First-principles data

Crystal, Symmetry, System, Theory, Remark, Result
GeS2, I-42d, "Br substituting for S, 1 in 32", PBEsol, -, total magnetic moment per cell 1 Bohr magnetons; largest atomic spin magnetic moment 0.107 Bohr magnetons
SrBa, P-3m1, "(10-10) facet, 14.7 Å thick", PBEsol, -, calculated energy gap 0.00 eV
PtSn3S8, P-3m1, -, r2SCAN+D3(BJ), -, E_form -0.59 eV atom⁻¹
AuRh3La2, R-3m, "neutral Rh_La defect, 24-atom cell, μi = μi(pure element)", r2SCAN, -, defect formation energy 2.03 eV
CoSBr, C2/m, "freestanding sheet, 1L", HSE06, -, calculated energy gap 2.34 eV
La3ZnIn2, P-3m1, "(10-10) surface, 14.1 Å film", SCAN+rVV10, -, average DOS within approximately ±0.2 eV of the Fermi level 0.878 states/eV per atom
GaIn3Te2Se2, Pm, -, LDA, doubtful: it includes the strain energy of another functional's geometry, E_form -0.34 eV atom⁻¹
SnCrRbSe4, Pm, "neutral V_Se defect (site 2 of 4), calculated in a cell of 28 atoms", r2SCAN, "doubtful: the moment doesn't fit the electron count, so bands are partly filled on this k-mesh", total magnetic moment per cell 10.5 Bohr magnetons; largest atomic spin magnetic moment 3.141 Bohr magnetons
Al2CoRu, P4mm, "Fe_Co defect (site 3 of 3), 1 in every 12 substituted", r2SCAN+rVV10, -, substitutional energy 0.83 eV
TiSnPt2S8, P2/m, "neutral Sn-on-S antisite (site 4 of 4), 24-atom cell", PBE0, doubtful, total magnetic moment per cell 0.500 Bohr magnetons; largest atomic spin magnetic moment 0.419 Bohr magnetons
BiMnSe3, P21/m, "(010) surface, 7.3 Å film", HISS, -, largest atomic spin magnetic moment 4.144 Bohr magnetons
Ni2SrSi, Pmmn, "(100) facet, 6.0 Å thick", SG4, doubtful: it includes the strain energy of another functional's geometry, E_surf 1.47 J/m^2
Zn4PdHf, P4/mmm, "neutral Pd_Zn defect (8-fold site), calculated in a cell of 24 atoms", HSE06, -, average DOS within approximately ±0.4 eV of the Fermi level 0.383 states/eV per atom
CoPtNiSi3, R3m, "neutral Si vacancy (next to 1 Co, 3 Ni, 3 Pt and 3 Si), 24-atom cell", PBEsol, -, average DOS within approximately ±0.4 eV of the Fermi level 0.506 states/eV per atom
Bi2LiK2RbCs2, R3m, -, r2SCAN, doubtful, directionally averaged hole effective mass (harmonic mean) 1.278 mₑ
Al3Ni2U, Cmmm, -, PBEsol, -, average DOS within approximately ±0.4 eV of the Fermi level 1.158 states/eV per atom; largest atomic spin magnetic moment 1.599 Bohr magnetons
VCu2, P6/mmm, "(10-10) surface, 10.7 Å film", optB86b-vdW, doubtful: it includes the strain energy of another functional's geometry, E_surf 2.58 J/m^2
Al2CoHf, P4/mmm, -, PBEsol, -, average DOS within approximately ±0.4 eV of the Fermi level 0.654 states/eV per atom; spin polarisation in the vicinity of the Fermi level -1.33 %; largest atomic spin magnetic moment 0.291 Bohr magnetons
Mg2Ru2P, P4/mbm, "(100) surface, 6.0 Å film", r2SCAN+SOC, -, calculated energy gap 0.00 eV
RhSrF6, R-3m, "(11-20) facet, 3.6 Å thick", r2SCAN+D3(BJ), -, E_surf 0.31 J/m^2
GaCu2Y2, C2/m, -, SOGGA, "doubtful: the average over energy may be far from the value at the Fermi level itself, and can even change the other way", average DOS within approximately ±0.4 eV of the Fermi level 0.777 states/eV per atom
SbAs3P12, R3m, -, r2SCAN+D3(BJ), -, average DOS within approximately ±0.4 eV of the Fermi level 0.181 states/eV per atom
Zn3La5, P4/mmm, "Ga_Zn defect (site 1 of 2), 1 in every 12 substituted", r2SCAN, -, cell length a 3.842 Å; c 15.62 Å; mean dopant-site bond length (CN = 8) 3.217 Å; atomic volume change ΔΩ/Ω0 -0.103 %
AlMg3Sr4, P4/mmm, "neutral V_Sr defect (8-fold site), calculated in a cell of 32 atoms", AM05, -, average DOS within approximately ±0.4 eV of the Fermi level 0.789 states/eV per atom